First-principles data

1. clean (110) surface of tungsten in comparison with amorphous Ta2O5 bearing 4.7 OH per square nanometer, initial uptake of tetrakis(dimethylamido)hafnium after the inhibitor 3-hexyne (100 Pa; a layer with a one-molecule gap in each cell wherever it stays), precursor supplied at 10 Pa: transition-state theory on optB88-vdW//r2SCAN+rVV10 (no better than guessing on published processes) (remark: r2SCAN+rVV10 missed its lab check on sticking probabilities; first steps on ideal surfaces, not a film's selectivity; one patch of a glass that a learned potential made; the slab has a lower form; this approach missed its lab check on selectivity; uptake on Ta2O5 may be too high; uptake on W(110) is rough) log10 of the uptake rate ratio of W(110) to Ta2O5 at 150 °C -7.8, log10 of the uptake rate ratio of W(110) to Ta2O5 at 250 °C -8.4, log10 of the uptake rate ratio of W(110) to Ta2O5 at 350 °C -8.7
2. B2 LuZn (Pm-3m), r2SCAN structure: r2SCAN + SOC + Boltzmann transport with a constant relaxation time (remark: the same calculation in r2SCAN missed its lab check on Hall coefficients for a constant mean free path; the mean Hall coefficient's sign depends on the scattering that is assumed) ordinary low-field Hall coefficient R_H at 295 K (negative for electrons) 1.06 ×10⁻¹⁰ m³/C
3. CH2CNCH2* → CH2N* + CH2C* on Al/Rh-terminated RhAl(110): harmonic transition-state theory on rev-vdW-DF2 (remark: this method missed its lab check on barriers) log10 of the forward rate constant in s⁻¹ at 200 °C 2.6, log10 of the forward rate constant in s⁻¹ at 300 °C 4.5, log10 of the forward rate constant in s⁻¹ at 400 °C 5.9, log₁₀(k_−1/s⁻¹), reverse step, per site with θ = 1 for each reacting adsorbate, T = 300 °C 3.8
4. W (Im-3m), under [110] uniaxial compressive stress: r2SCAN meta-GGA strain energy at 0.8% compressive strain 1.3 meV/atom, strain energy at 2% compressive strain 8.4 meV/atom, strain energy at 4% compressive strain 34.1 meV/atom, strain energy at 6% compressive strain 77.4 meV/atom, strain energy at 8% compressive strain 138.6 meV/atom, strain energy at 10% compressive strain 215.0 meV/atom
5. hydrogenated amorphous silicon carbonitride (SiCN:H) with 39% H (modelled as Si36N22C28H54), reaction Si-N + CH3OH → Si-OCH3 + H-N of one molecule with one Si-N bond, lowest found in a search over such bonds: r2SCAN on r2SCAN+rVV10 geometries (remark: barely checked against measurements; the glass is a bond-switching model; probably about 0.2 eV too low, to judge by coupled cluster on molecules; the attacked bond doesn't fully break) TS energy (relative to the isolated molecule and bare glass) 0.68 eV
6. low-cristobalite SiO2(101) with 4.9 single silanol groups per square nanometre, reaction Ru(chd)(CO)3 → Ru(chd)(CO)2* + CO (neutral ligand's displacement; chd = 1,3-cyclohexadiene), lateral cell area of 1.63 nm²: transition-state theory on HSE06-D3(BJ)//r2SCAN+rVV10 (remark: not checked against measurements) log₁₀ of the first-order rate constant for reaction from the adsorbed state, in s⁻¹, at 100 °C -7.2, log₁₀ of the first-order rate constant for reaction from the adsorbed state, in s⁻¹, at 200 °C -2.7, log₁₀ of the first-order rate constant for reaction from the adsorbed state, in s⁻¹, at 300 °C 0.2, log₁₀ of the first-order rate constant for reaction from the adsorbed state, in s⁻¹, at 400 °C 2.2
7. In-Ga-Zn oxide (amorphous, 5:1:3 metal atomic ratio), O atom (bonded to 2 In, 1 Ga and 1 Zn; 2.79 Å from the defect) at interstitial H (charge -1; as a hydroxyl; nearest metals Zn at 2.4 Å, Zn at 2.4 Å, In at 2.7 Å, In at 2.7 Å and Ga at 2.7 Å): r2SCAN meta-GGA (remark: not checked against measurements; a learned potential made the glass; it may ionize in a larger cell; metals trap two of the electrons, and in HSE06 such forms are almost never as stable as charge +1; without the cell's charged background, about 0.2 eV higher per unit of positive charge; with the core hole its sign may differ) initial-state O 1s core-level binding energy shift relative to the O average in the defect-free film 0.68 eV, initial-state O 1s core-level shift (CLS) from the same atom's binding energy in the pristine structure 0.05 eV
8. In-Ga-Zn oxide (amorphous, 4:1:1 metal atomic ratio), In atom (neighbours O at 2.03, 2.08, 2.08 and 2.08 Å; nearest metal Zn at 3.02 Å; 2.51 Å from the defect) at an O vacancy holding one H (charge 0; as H on metal; the missing O was bonded to 3 In and 1 Ga; nearest metals In at 1.8 Å, In at 1.9 Å, In at 2.5 Å, In at 3.3 Å and In at 3.4 Å): HSE06 on r2SCAN geometries (remark: not checked against measurements; a learned potential made the glass; it may ionize in a larger cell; this method's Ga and In couplings were 30 to 70% too small in two measured radicals; the isotropic part lacks core polarization; this form is never the stable one in HSE06) A_iso(¹¹⁵In) 47.1 MHz, weakest principal hyperfine coupling to the indium-115 nucleus 45.0 MHz, middle eigenvalue of the In-115 hyperfine matrix (ordered by magnitude) 46.3 MHz, ¹¹⁵In A-tensor principal value (largest by absolute value) 50.1 MHz
9. amorphous InGaZnO4 of low density (4.75 g/cm³), In atom (bonded to 4 O; 3.34 Å from the defect) at an O vacancy holding one H (charge +1; as H on metal; the missing O was bonded to 1 In, 1 Ga and 2 Zn; nearest metals Zn at 1.7 Å, Zn at 1.9 Å, Ga at 2.2 Å, In at 2.5 Å and Zn at 3.1 Å): HSE06 on r2SCAN geometries (remark: such values missed their lab check, which had only other elements; a learned potential made the glass) ¹¹⁵In quadrupolar coupling constant C_Q -430 MHz
10. LaAuAl (Pnma), r²SCAN geometry, b < c < a setting: r2SCAN + Boltzmann transport with a constant mean free path (remark: not checked against measurements) transverse orbital magnetoresistance Δρ/ρ at Bλ = 100 T nm (averaged over three axes) 3.1 %, transverse orbital magnetoresistance Δρ/ρ at Bλ = 1000 T nm (averaged over three axes) 66 %, orbital Δρ_∥/ρ_0 averaged over three axes at Bℓ = 100 T·nm 1.4 %, orbital Δρ_∥/ρ_0 averaged over three axes at Bℓ = 1000 T·nm 29 %
11. aqueous cleavage of the Si-O bond of SiF-O at a corner of the cage Si4O6, whose other corners bear H (a cluster model of SiO2) by H3PO4, 1 M etchant, 3 more waters treated explicitly, associative channel: LC-ωPBE-D3(BJ)/SMD//B3LYP-D4 (remark: this method missed its lab check) ΔG(TS4) vs. separated reactants (Si–O cleavage, 25 °C) 21.4 kJ mol⁻¹, relative Gibbs energy of the post-reaction complex (25 °C, separated reactants as zero) -62.2 kJ mol⁻¹
12. gallium zinc oxide (amorphous, 1 Ga per 1 Zn), Ga atom (bonded to 4 O; 3.06 Å from the defect) at an O vacancy (charge +2; the missing O was bonded to 2 Ga and 2 Zn; nearest metals Ga at 2.5 Å, Zn at 2.6 Å, Zn at 3.0 Å, Ga at 3.1 Å and Zn at 3.1 Å): LAK on r2SCAN geometries (remark: such values missed their lab check; a learned potential made the glass) ⁷¹Ga NMR quadrupolar coupling parameter C_Q -24.2 MHz
13. Pca2₁ ZrO2 with an uncompensated oxygen-vacancy concentration of 1.56% of the O sublattice, mechanically free Zr32O63 cell, single-domain switching, spacer layers turning polar and polar layers nonpolar: r2SCAN+rVV10 transition-state cell volume normalized per cation site 33.94 Å^3, calculated energy band gap (at the transition state) 1.60 eV
14. F/diamond(100), coverage 2.0 F nm⁻², adsorbed on the clean 2×1 reconstruction with symmetric dimers, A = 1.01 nm² per surface cell: r2SCAN+rVV10 (remark: r2SCAN+rVV10's magnetism here may be an artefact) number of severed backbonds in the slab cell 0.0
15. bare (0001) surface of β-Si3N4, gain peak (mostly the antisymmetric C-H stretch of CH2 bonded to C and N) in the infrared difference spectrum (after less before, reacting groups only, field normal to the surface, 20 cm-1 line width) of the step Hf(NEtMe)4 → Hf(NEtMe)3* + NEtMe*, A_cell = 1.5 nm²: r2SCAN+rVV10 (remark: such values missed their lab check in r2SCAN+rVV10; the product may have lower forms) ν̃_harm 2925 cm^-1
16. SiH3(NiPr2) adsorbed on bare bixbyite Y2O3(111), coverage 0.52 per nm², intact: rev-vdW-DF2//r2SCAN+rVV10 (remark: not checked against measurements) E_ads (negative for stable adsorption) -1.40 eV
17. wurtzite GaN with Yb on 4.17% of the cation sites, stress-free, one quasi-random Ga46Yb2N48 cell, uniform polarization reversal through the layered hexagonal structure: r2SCAN meta-GGA (remark: not checked against measurements) ferroelectric switching energy barrier 460.5 meV per formula unit, energy difference between the reversed and initial states at fixed dopant positions 0.0 meV per formula unit, switched charge density along c divided by two (P_s) 131.0 μC/cm²
18. WC (P-6m2), randomly placed H atoms on C sites, 2.9 per 100 lattice sites, or 6% of the C sites: DFT (PBEsol) g(E_F), electronic density of states per atom at the Fermi level 0.25 states/(eV atom)
19. H/W2N(001) (single adatom, clean surface, tetragonal β-Mo2N structure type): rev-vdW-DF2 (remark: not checked against measurements; the surface is metastable, as it has a lower form) atomic adsorption energy with respect to the isolated atom (negative means binding) -3.029 eV
20. gaseous CMe2⁺, doublet, cation of: dimethylcarbon: ωB97X-D3(BJ) zero point energy (ZPE) 2.036 eV
21. gas-phase reaction BMe2I → BMe2 + I: CCSD(T)//PBE0-D3(BJ) (remark: not checked against measurements) bond dissociation enthalpy at 298 K 359.5 kJ mol⁻¹
22. Zr(N(CH3)2)4 adsorbed on Si-terminated ZrSi2(021) (axes c < a < b): r2SCAN+rVV10//rev-vdW-DF2 (remark: the same calculation in rev-vdW-DF2 missed its lab check on binding energies) harmonic Gibbs free energy of adsorption at 10 Pa and 200 °C -0.59 eV, harmonic Gibbs free energy of adsorption at 10 Pa and 300 °C -0.20 eV, harmonic Gibbs free energy of adsorption at 10 Pa and 400 °C 0.19 eV
23. o-HfO2 (Pca21), interstitial H (H_i) diffusion, path: the lowest for long-range travel along one line, charge +1: DD-r2SCAN (remark: a rival form or path lies close; not checked against measurements) pressure derivative of the migration barrier, dE_m/dP 0.4 Å^3, dE_m/dε for in-plane biaxial strain, (001) plane (ε > 0 in tension) -46 meV/%, strain sensitivity of the diffusion (migration) barrier, ∂E_m/∂ε, uniaxial stress along [100], tension positive -15 meV/%
24. Ir(CO)2 adsorbed on Al/Ir-terminated IrAl(110): optB88-vdW//rev-vdW-DF2 (remark: the same calculation in rev-vdW-DF2 missed its lab check) formation energy ΔE_f with respect to solid iridium and gaseous CH4, H2O and H2 2.37 eV